Simulation summary

Ni interstitial in a-As2Se3, Fermi level at mid-gap | PBEsol on r2SCAN geometries (remark: the same calculation in r2SCAN missed its lab check; a learned potential made the glass; the guest binds to a flaw of the glass in some cells) | energetically favoured charge state 0.00 e
Pt interstitial in a-Si3N4, Fermi level at mid-gap | PBEsol on r2SCAN geometries (remark: not checked against measurements; a learned potential made the glass; the guest binds to a flaw of the glass in some cells) | energetically favoured charge state 0.00 e
Pd interstitial in a-InGaZnO4, Fermi level at mid-gap | DFT-r2SCAN (remark: not checked against measurements; a learned potential made the glass) | energetically favoured charge state 2 e
added Ni atom in a-Si:H (H content 10 at.%), Fermi level at mid-gap | DFT-r2SCAN (remark: not checked against measurements; a learned potential made the glass) | energetically favoured charge state 0.00 e
BAs [F-43m], interstitial O at the core of the 30° Shockley partial dislocation with As core atoms, Burgers vector 1/6⟨112⟩, line along ⟨110⟩, glide plane (111), core structure: glide set, with its core atoms paired along the line, one defect per 13.5 Å of line | HSE06 on r2SCAN geometries (remark: not checked against measurements) | ground-state charge of the core-segregated defect with E_F at the middle of the band gap 0.00 e | equilibrium charge state q in the bulk for E_F = E_VBM + E_g/2 0.00 e
Ni interstitial in a-MgSiO3, Fermi level at mid-gap | r2SCAN+rVV10 on r2SCAN geometries (remark: not checked against measurements; a learned potential made the glass) | energetically favoured charge state 1 e
SiC [P63mc], N on C's site at the C core of the basal 90° Shockley partial, 4H polytype, Burgers vector 1/3⟨1-100⟩, line along ⟨11-20⟩, glide plane (0001), core structure: glide set, with the single-period reconstruction, one defect per 12.3 Å of line | HSE06 on r2SCAN geometries (remark: not checked against measurements) | ground-state charge of the core-segregated defect with E_F at the middle of the band gap 1 e | equilibrium charge state q in the bulk for E_F = E_VBM + E_g/2 1 e | Fermi level above the bulk VBM at which the defect at the core changes between charge states +1 and 0 1.64 eV | Fermi level above the bulk VBM at which the defect at the core changes between charge states 0 and -1 1.85 eV
an extra Ge atom in organosilicate glass (SiCOH) with one methyl group to three Si, Fermi level at mid-gap | DD-PBE0 on r2SCAN geometries (remark: not checked against measurements; the glass is a bond-switching model; a higher charge may be more stable; no lower charge was tried) | energetically favoured charge state 0.00 e
added Sr atom in a-Si:H (H content 10 at.%), Fermi level at mid-gap | DD-PBE0 on r2SCAN geometries (remark: not checked against measurements; a learned potential made the glass; no lower charge was tried) | energetically favoured charge state 0.00 e
an extra Ir atom in amorphous MgSiO3, Fermi level at mid-gap | PBEsol on r2SCAN geometries (remark: not checked against measurements; a learned potential made the glass) | energetically favoured charge state 0.00 e
Ca interstitial in a-Si2N2O, Fermi level at mid-gap | HSE06 on r2SCAN geometries (remark: not checked against measurements; a learned potential made the glass; no lower charge was tried; the guest binds to a flaw of the glass in some cells) | energetically favoured charge state 0.00 e
extra Ga atom in amorphous SiOₓ with x = 1.75, Fermi level at mid-gap | DD-PBE0 on r2SCAN geometries (remark: not checked against measurements; the glass is a bond-switching model) | energetically favoured charge state 1 e
AlN [P63mc], Cr substituting for Al at a mixed (a+c) threading dislocation, Burgers vector 1/3⟨11-23⟩, line along [0001], glide plane (1-100), lowest core structure found, one defect per 10.0 Å of line | HSE06 on r2SCAN geometries (remark: not checked against measurements) | ground-state charge of the core-segregated defect with E_F at the middle of the band gap 0.00 e | equilibrium charge state q in the bulk for E_F = E_VBM + E_g/2 0.00 e | Fermi level above the bulk VBM at which the defect at the core changes between charge states +1 and 0 1.77 eV | Fermi level above the bulk VBM at which the defect at the core changes between charge states 0 and -1 3.27 eV | bulk defect level (+2/+1) above E_v 0.12 eV | bulk defect level (+1/0) above E_v 2.47 eV
an extra Mg atom in amorphous La2O3, Fermi level at mid-gap | r2SCAN+rVV10 on r2SCAN geometries (remark: not checked against measurements; a learned potential made the glass) | energetically favoured charge state 2 e
an extra Sr atom in amorphous Ta2O5, Fermi level at mid-gap | PBEsol on r2SCAN geometries (remark: not checked against measurements; a learned potential made the glass) | energetically favoured charge state 2 e
an extra Mn atom in organosilicate glass (SiCOH) with two methyl groups to three Si, Fermi level at mid-gap | PBEsol on r2SCAN geometries (remark: not checked against measurements; the glass is a bond-switching model; a higher charge may be more stable; no lower charge was tried) | energetically favoured charge state 0.00 e
Si [Fd-3m], interstitial Mo at the perfect screw dislocation, Burgers vector 1/2⟨110⟩, line along ⟨110⟩, core structure: glide set, reconstructed with a double period, one defect per 15.4 Å of line | HSE06 on r2SCAN geometries (remark: not checked against measurements) | ground-state charge of the core-segregated defect with E_F at the middle of the band gap 0.00 e | equilibrium charge state q in the bulk for E_F = E_VBM + E_g/2 0.00 e | bulk defect level (+1/0) above E_v 0.31 eV
GaAs [F-43m], interstitial H at the perfect screw dislocation, Burgers vector 1/2⟨110⟩, line along ⟨110⟩, core structure: glide set, reconstructed with a double period, one defect per 16.0 Å of line | HSE06 on r2SCAN geometries (remark: not checked against measurements) | ground-state charge of the core-segregated defect with E_F at the middle of the band gap 1 e | equilibrium charge state q in the bulk for E_F = E_VBM + E_g/2 1 e | Fermi level above the bulk VBM at which the defect at the core changes between charge states +1 and -1 0.84 eV | bulk defect level (+1/-1) above E_v 0.92 eV
Ge [Fd-3m], Ni on Ge's site at the perfect screw dislocation, Burgers vector 1/2⟨110⟩, line along ⟨110⟩, core structure: glide set, reconstructed with a double period, one defect per 16.1 Å of line | HSE06 on r2SCAN geometries (remark: not checked against measurements; an electronic state is unsure) | equilibrium charge state q at the dislocation core for E_F = E_VBM + 48% of E_g -1 e | ground-state charge of the defect in bulk material away from the dislocation, Fermi level 48% of the gap above the valence band edge -1 e | Fermi level above the bulk VBM at which the defect at the core changes between charge states 0 and -1 0.30 eV | bulk defect level (0/-1) above E_v 0.10 eV | bulk defect level (-1/-2) above E_v 0.40 eV
interstitial Ag atom in amorphous hydrogenated silicon nitride, a-SiN:H, containing 20 at.% H, Fermi level at mid-gap | PBEsol on r2SCAN geometries (remark: not checked against measurements; the glass is a bond-switching model; the guest binds to a flaw of the glass in some cells) | energetically favoured charge state 1 e
extra iridium atom in a borosilicate glass with four B to 15 Si atoms, Fermi level at mid-gap | HSE06 on r2SCAN geometries (remark: not checked against measurements; the glass is a bond-switching model) | energetically favoured charge state 0.00 e
GaSb [F-43m], interstitial F at the Sb core of the 30° Shockley partial, Burgers vector 1/6⟨112⟩, line along ⟨110⟩, glide plane (111), core structure: glide set, with its core atoms paired along the line, one defect per 17.3 Å of line | HSE06 on r2SCAN geometries (remark: not checked against measurements; an electronic state is unsure) | ground-state charge of the core-segregated defect with E_F at the middle of the band gap -1 e | equilibrium charge state q in the bulk for E_F = E_VBM + E_g/2 -1 e | bulk defect level (+1/-1) above E_v 0.14 eV
an extra K atom in amorphous Ta3N5, Fermi level at mid-gap | r2SCAN+rVV10 on r2SCAN geometries (remark: not checked against measurements; a learned potential made the glass) | energetically favoured charge state 1 e
GaP [F-43m], substitutional Te on the P site at the P core of a Lomer dislocation, Burgers vector 1/2⟨110⟩, line along ⟨110⟩, glide plane (001), core structure: 5/7 ring, one defect per 15.4 Å of line | HSE06 on r2SCAN geometries (remark: not checked against measurements; the crystal between the cell's cores is strongly sheared) | ground-state charge of the core-segregated defect with E_F at the middle of the band gap 1 e | equilibrium charge state q in the bulk for E_F = E_VBM + E_g/2 1 e
La interstitial in a-Zn2SiO4, Fermi level at mid-gap | DD-PBE0 on r2SCAN geometries (remark: not checked against measurements; a learned potential made the glass) | energetically favoured charge state 3 e
GaN [P63mc], Y substituting for Ga at a c-type threading screw dislocation (TSD), Burgers vector [0001], line along [0001], lowest core structure found, one defect per 10.4 Å of line | HSE06 on r2SCAN geometries (remark: not checked against measurements) | ground-state charge of the core-segregated defect with E_F at the middle of the band gap 0.00 e | equilibrium charge state q in the bulk for E_F = E_VBM + E_g/2 0.00 e | Fermi level above the bulk VBM at which the defect at the core changes between charge states +1 and 0 1.42 eV | Fermi level above the bulk VBM at which the defect at the core changes between charge states 0 and -2 2.93 eV
Ni interstitial in a-Y2O3, Fermi level at mid-gap | PBEsol on r2SCAN geometries (remark: not checked against measurements; a learned potential made the glass) | energetically favoured charge state 1 e
Ir interstitial in a-Ta3N5, Fermi level at mid-gap | HSE06 on r2SCAN geometries (remark: not checked against measurements; a learned potential made the glass) | energetically favoured charge state 3 e